B3LYP-D4/C-PCM run on intermediate in the aqueous cleavage of the Si-N bond of SiH(OH)2-NHSiH3 (a cluster model of silicon nitride) by HF with H3O⁺, 3 further explicit waters, etchant at 1 mol/L, its parts already together, associative path; at this point: adduct finished: silicon–nitrogen separation along the bond to the leaving group = 2.013 Å, new Si–F bond length = 1.702 Å, new bond–leaving group bond angle = 180 degrees
ωB97X-D3(BJ) run on transition state of the gas-phase reaction Si(CH3)2(N(CH3)2)2 + Si(CH3)(OSiH3)3 → Si(CH3)3(N(CH3)2) + Si(OSiH3)3(N(CH3)2), singlet path; second reactant: a molecular model of a methyl; surface modeled: a low-k organosilicate finished: bond-breaking Si···N distance = 1.98 Å, Mayer bond order (MBO) of the Si–N bond being broken = 0.60, bond-breaking Si···C distance = 2.47 Å, Mayer bond order (MBO) of the Si–C bond being broken = 0.32, incipient Si–C bond distance = 2.20 Å, Mayer bond order of the forming Si-C bond = 0.66